DFT results

r²SCAN run on Cu2 Na2 O6 Ru1 in C2/m finished: density = 4.92 g/cm³, energy above competing phases = 58 meV/atom, cohesive energy = 4.18 eV/atom, states at Fermi level = 0.11 per eV per atom
r²SCAN run on Cl3 Cs2 I3 Th1 in P3 finished: density = 4.14 g/cm³, cohesive energy = 3.71 eV/atom
r2SCAN+D4 run on Cl5 O1 P1 in R3m finished: density = 2.01 g/cm³, energy above competing phases = 18 meV/atom
r²SCAN run on Br1 Ga2 Li1 S2 in P3m1 finished: density = 3.59 g/cm³, energy above competing phases = 85 meV/atom, cohesive energy = 3.43 eV/atom
GGA-PBE run on Nb1 Ni1 V1 in Cmcm finished: density = 7.95 g/cm³, energy above competing phases = 27 meV/atom, cohesive energy = 5.87 eV/atom, states at Fermi level = 1.68 per eV per atom
r²SCAN run on hexavanadium tridecaoxide in Cm finished: density = 3.63 g/cm³, energy above competing phases = 63 meV/atom, cohesive energy = 5.95 eV/atom, states at Fermi level = 0.24 per eV per atom [expt.: V6O13 (C2/m): density = 3.92 g/cm³]
r2SCAN+U run on Ni3(SeO3)3·H2O in P-1 finished: density = 4.32 g/cm³, energy above competing phases = -2 meV/atom
r²SCAN run on Ba1 Fe1 H8 in I-4m2 finished: density = 3.60 g/cm³, energy above competing phases = 10 meV/atom, cohesive energy = 2.77 eV/atom
GGA-PBE run on Ca1 Cs2 F6 Yb1 in Fm-3m finished: density = 4.98 g/cm³, energy above competing phases = 1 meV/atom, cohesive energy = 4.57 eV/atom, states at Fermi level = 0.22 per eV per atom
r²SCAN run on Li1 Sc1 Te2 in P-3m1 finished: density = 4.90 g/cm³, energy above competing phases = -45 meV/atom, cohesive energy = 3.93 eV/atom
r²SCAN run on Al1 As4 Ca3 Zn1 in C2 finished: density = 3.95 g/cm³, energy above competing phases = 77 meV/atom, cohesive energy = 3.54 eV/atom, states at Fermi level = 0.51 per eV per atom
GGA-PBE run on Np2 P1 in P-3m1 finished: density = 15.41 g/cm³, energy above competing phases = -212 meV/atom, cohesive energy = 5.42 eV/atom, states at Fermi level = 1.40 per eV per atom